{"formula": "the transition state of the gas-phase protolysis PtClF(CO)2 + HF → PtF2(CO)2 + HCl", "case": "singlet path", "xc": "ωB97X-D3(BJ)", "length of the breaking Pt–Cl bond [Å]": 2.77, "breaking-bond Pt-Cl MBO": 0.33, "length of the breaking H–F bond [Å]": 1.11, "breaking-bond H-F MBO": 0.50, "forming Pt–F bond length [Å]": 2.14, "Pt–F Mayer bond order (forming bond)": 0.34}
{"formula": "gas-phase protolysis Pt(CH3)3Cp + HCl → Pt(CH3)3Cl + CpH", "xc": "ωB97X-D3(BJ)", "length of the newly formed Pt–Cl bond in the first product [Å]": 2.33, "MBO(Pt–Cl) for the new bond in the first product": 0.75, "Hirshfeld charge q(Pt) in the first product [e]": 0.52, "r(H–C) for the bond formed in the second product [Å]": 1.11, "H–C Mayer bond order in the second product (new bond)": 0.92}
{"formula": "activated complex in the gas-phase protolytic reaction between PtCl₂(CO)₂ and H₂O₂ that yields Pt(OOH)Cl(CO)₂ and HCl", "case": "singlet reaction channel", "xc": "ωB97X-D3(BJ)", "length of the breaking Pt–Cl bond [Å]": 3.02, "breaking-bond Pt-Cl MBO": 0.26, "length of the breaking H–O bond [Å]": 1.01, "breaking-bond H-O MBO": 0.84, "forming Pt–O bond length [Å]": 2.11, "Pt–O Mayer bond order (forming bond)": 0.44}
{"formula": "an intermediate of the gas-phase ligand exchange PtCl2(CO)2 + GeH4 → PtHCl(CO)2 + GeH3Cl", "case": "singlet, whose only reacting bonds are the old Pt-Cl and the new Pt-H", "xc": "ωB97X-D3(BJ)", "distance between the Pt and Cl atoms whose bond is broken in the reaction [Å]": 2.31, "Mayer bond order for the platinum–chlorine bond that undergoes cleavage in the reaction": 0.72, "distance between the Ge and H atoms whose bond is broken in the reaction [Å]": 2.81, "Mayer bond order for the germanium–hydrogen bond that undergoes cleavage in the reaction": 0.05, "Pt-H internuclear distance for the bond formed in going from reactants to products [Å]": 1.56, "bond order (Mayer) of the Pt–H bond formed on going from reactants to products": 0.78}